Calculated properties

| Formula | Space group | Theory | Temperature coefficient of resistivity at room temperature [% per K] | Electrical resistivity at 77 K [micro-ohm cm] | 300 K resistivity of a 8 nm line along the most conductive of the three axes [micro-ohm cm] | Current-weighted electron mean free path at room temperature [nm] | τ_Drude (300 K) [fs] | κe (Wiedemann–Franz, 300 K) [W m⁻¹ K⁻¹] |
|---|---|---|---|---|---|---|---|---|
| Y5SiS4 | I4/m | r2SCAN | 0.37 | 2.8 | 31 | 8.1 | 9.9 | 37 |
| intermetallic Rb2Hg7 | P-3m1 | r2SCAN | 0.33 | 18 | 99 | 4.3 | 5.4 | 10 |